DFT results

r2SCAN gives Ni2AlGe (Fm-3m) a share of sunlight that a flat surface absorbs of 40 %, a plasmonic quality −ε1/ε2 at 633 nm of 0.00, a reflectance at 633 nm of 54 %, a transmittance of daylight through a film 10 nm thick of 21 %, a contrast of the reflectance between polarisations at 633 nm of 0 points and a ratio of the second-greatest to the greatest of the three principal plasma energies of 1.
r2SCAN predicts that MgPtGe (Pnma) has a share of sunlight that a flat surface absorbs of 37 %, a plasmonic quality −ε1/ε2 at 633 nm of 0.48, a reflectance at 633 nm of 59 %, a transmittance of daylight through a film 10 nm thick of 32 % and a contrast of the reflectance between polarisations at 633 nm of 4 points.
r2SCAN predicts that SrGa2 (P6/mmm) has a share of sunlight that a flat surface absorbs of 53 %, a plasmonic quality −ε1/ε2 at 800 nm of 0.00, a reflectance at 800 nm of 47 %, a transmittance of daylight through a film 10 nm thick of 44 % and a contrast of the reflectance between polarisations at 800 nm of 22 points.
r2SCAN gives SrPb3 (Pm-3m) a share of sunlight that a flat surface absorbs of 18 %, a plasmonic quality −ε1/ε2 at 555 nm of 1.81, a reflectance at 555 nm of 82 %, a transmittance of daylight through a film 10 nm thick of 23 %, a contrast of the reflectance between polarisations at 555 nm of 0 points and a ratio of the second-greatest to the greatest of the three principal plasma energies of 0.97.
r2SCAN gives LuNiGe2 (Cmcm) a share of sunlight that a flat surface absorbs of 44 %, a plasmonic quality −ε1/ε2 at 633 nm of 0.00, a reflectance at 633 nm of 49 %, a transmittance of daylight through a film 10 nm thick of 27 %, a contrast of the reflectance between polarisations at 633 nm of 14 points and a mean ε2 of the transitions between bands from 800 to 2500 nm of 30.9.
r2SCAN gives SrTl2In (P4/mmm) a share of sunlight that a flat surface absorbs of 16 %, a plasmonic quality −ε1/ε2 at 532 nm of 2.36, a reflectance at 532 nm of 83 %, a transmittance of daylight through a film 10 nm thick of 34 % and a contrast of the reflectance between polarisations at 532 nm of 0 points.
r2SCAN+rVV10 predicts that NbW3Te6Se2 (Pmm2) has a share of sunlight that a flat surface absorbs of 63 %, a plasmonic quality −ε1/ε2 at 633 nm of 0.00 and a reflectance at 633 nm of 42 %.
r2SCAN+rVV10 gives Pd2Cu2Cd3Sn (R-3m) a share of sunlight that a flat surface absorbs of 27 % and a plasmonic quality −ε1/ε2 at 800 nm of 3.36.
r2SCAN predicts that Li2NiSi (R-3m) has a share of sunlight that a flat surface absorbs of 40 %, a plasmonic quality −ε1/ε2 at 633 nm of 0.56, a reflectance at 633 nm of 54 %, a transmittance of daylight through a film 10 nm thick of 49 %, a contrast of the reflectance between polarisations at 633 nm of 25 points and a mean ε2 of the transitions between bands from 800 to 2500 nm of 26.1.
r2SCAN predicts that Heusler Au2ZrIn has a share of sunlight that a flat surface absorbs of 42 %, a plasmonic quality −ε1/ε2 at 633 nm of 0.05, a reflectance at 633 nm of 59 % and a transmittance of daylight through a film 10 nm thick of 20 %.
r2SCAN gives MoNiSi (Cmcm) a share of sunlight that a flat surface absorbs of 41 %, a plasmonic quality −ε1/ε2 at 633 nm of 0.00, a reflectance at 633 nm of 59 %, a transmittance of daylight through a film 10 nm thick of 18 %, a contrast of the reflectance between polarisations at 633 nm of 1 points and a mean ε2 of the transitions between bands from 800 to 2500 nm of 42.8.
r2SCAN predicts that Na2Pd (I4/mcm) has a share of sunlight that a flat surface absorbs of 39 %, a plasmonic quality −ε1/ε2 at 633 nm of 0.53, a reflectance at 633 nm of 59 %, a transmittance of daylight through a film 10 nm thick of 48 %, a contrast of the reflectance between polarisations at 633 nm of 27 points and a ratio of the second-greatest to the greatest of the three principal plasma energies of 0.60.
r2SCAN predicts that Ca2Mg3Al (P63/mmc) has a share of sunlight that a flat surface absorbs of 27 %, a plasmonic quality −ε1/ε2 at 250 nm of 0.99, a reflectance at 250 nm of 53 % and a transmittance of daylight through a film 10 nm thick of 29 %.
r2SCAN predicts that potarite (PdHg) (P4/mmm) has a share of sunlight that a flat surface absorbs of 37 %, a plasmonic quality −ε1/ε2 at 633 nm of 0.19, a reflectance at 633 nm of 51 % and a transmittance of daylight through a film 10 nm thick of 32 %.
r2SCAN gives PtInAl (Cmce) a share of sunlight that a flat surface absorbs of 27 %, a plasmonic quality −ε1/ε2 at 633 nm of 1.01, a reflectance at 633 nm of 69 %, a transmittance of daylight through a film 10 nm thick of 32 %, a contrast of the reflectance between polarisations at 633 nm of 9 points and a ratio of the second-greatest to the greatest of the three principal plasma energies of 1.
PBEsol gives LiSr2Rh (Fm-3m) (wavelength: 633, thickness: 10) a share of sunlight that a flat surface absorbs of 42 %, a transmittance of daylight through a film 10 nm thick of 36 %, a width of the hyperbolic range of photon energy of 0.00 eV, a contrast of the reflectance between polarisations at 633 nm of 0 points, a mean absorption of a small sphere in water from 400 to 700 nm of 33.3 μm² per μm³ and a mean absorption of a small sphere in water from 700 to 1350 nm of 6.3 μm² per μm³.